With hybrid DFT (HSE06), we obtain for trigonal NaAg3Li2Sb2 [P3m1] (remark: doubtful: the cell and its end members may not have kept one structure) an alloy formation enthalpy from the P63/mmc parent compounds Na2LiSb and Ag2LiSb of -0.653 meV per atom.